Q: What does optB88-vdW//rev-vdW-DF2 give for the reaction MoO2(acac)2* → MoO2(CH3C(O)CC(CH3)O)(acac)* + H* on Mo(110) precovered with 3.4 C2H5 per nm² (1.75 nm² cell, acac: acetylacetonate) (remark: the same calculation in rev-vdW-DF2 missed its lab check on clean surfaces' barriers)?
A: The reaction barrier measured from the adsorbed reactant is 0.83 eV, the transition-state energy referenced to the vapour-phase reactant is -4.35 eV and the transition-state destabilisation relative to the clean surface, both energies referenced to the gas (positive = less stable) is 0.92 eV.